{"formula": "third intermediate (INT3) in the aqueous hydrolysis of the Si-N bond of SiF3-NHCH3, a cluster model of SiCN", "case": "3 further explicit waters, in pure water, associative path; at this point: adduct", "xc": "B3LYP-D4/C-PCM", "r(Si–N_leaving) [Å]": 1.954, "internuclear separation R(Si–O) of the new bond [Å]": 1.638, "angle subtended at the central atom by the added group and the leaving group [°]": 88}
{"formula": "Ru(10-10) with one Ru atom 3.0 Å below the surface replaced by H", "case": "H off-centre in the vacancy, vacancy formation energy included", "xc": "r2SCAN+rVV10 on rescaled rev-vdW-DF2 geometries", "remark": "the same calculation in rev-vdW-DF2 missed its lab check on pure metals", "H-for-Ru substitution energy vs. ½ H2(g) and bulk Ru [eV]": 2.54, "segregation energy ΔE_seg referenced to a like site 4.6 Å beneath the surface (negative values favour this site) [eV]": -0.02}
{"formula": "fivefold-coordinated site on the α-AlF3 (01-12) surface", "case": "ligand transfer F* + SiHCl(CH3)2 → Cl* + SiHF(CH3)2, which hands Cl to a top Al atom (originally bonded to 5 F), simulation cell with a 1.92 nm² cross-section parallel to the surface", "xc": "rev-vdW-DF2//r2SCAN+rVV10", "remark": "not checked against measurements", "energy of the deepest well located, relative to the separated reactants [eV]": -1.48}
{"formula": "the transition state of the gas-phase protolysis GeH2(OCH3)2 + CH3OH → GeH(OCH3)3 + H2", "case": "singlet path", "xc": "ωB97X-D3(BJ)", "d(H–H) of the forming bond [Å]": 1.11, "Mayer bond order of the nascent H–H bond": 0.43}
{"formula": "Co(Me-amd)2 adsorbed on Co/Si-terminated CoSi2(110)", "case": "Me-amd: N,N'-dimethylacetamidinate", "xc": "rev-vdW-DF2", "zero-point energy change on adsorption (ΔZPE) [eV]": 0.1, "Bader charge on the adsorbate (net) [e]": -1.20, "change in work function due to adsorption of one adsorbate per 1.62 nm² [eV]": -1.45, "wavenumber of the stiffest harmonic adsorbate mode [cm^-1]": 3038}
{"formula": "rock-salt magnesium monoxide", "case": "vanadium dopant on a magnesium site, total magnetic moment 0 μB for q = +3 and 1 μB for q = +2", "xc": "r2SCAN", "remark": "this method missed its lab check", "(3+/2+) charge transition level above the VBM [eV]": 0.22, "(3+/2+) charge transition level below the CBM [eV]": 5.47}
{"formula": "amorphous gallium zinc oxide with an atomic Ga:Zn ratio of 1:2", "case": "Zn atom (bonded to 4 O; 2.74 Å from the defect) at interstitial H (charge -1; as H on metal; nearest metals Zn at 1.6 Å, Zn at 2.0 Å, Zn at 2.7 Å, Zn at 2.9 Å and Zn at 3.0 Å)", "xc": "r2SCAN", "remark": "such values missed their lab check; a learned potential made the glass; usually not the lowest form at this charge; includes a lasting rearrangement of the glass", "⁶⁷Zn quadrupole coupling constant (C_Q) [MHz]": 29.0, "electric-field-gradient (EFG) asymmetry η": 0.46}
{"formula": "Ti substituting for Si at the coincidence interface of tetragonal WSi2(110) with Ta-terminated WC-type TaN(0001)", "case": "one solute atom per 0.71 nm², matched at 4:9 surface cells, rotated by 0.2°, TaN strained by 3.1% and 2.3%", "xc": "r2SCAN", "remark": "this method missed its lab check; an idealized interface, with no sites tried inside the TaN; the host has moments that may be an artifact; the conductor would break within itself first", "free-surface minus interface segregation energy per solute atom (Rice-Wang, negative = embrittling), with the solute on the WSi2 fracture surface [eV]": -0.52, "change in Griffith work of interfacial separation due to the solute, per unit area, solute on the WSi2 free surface after cleavage [J m-2]": -0.12}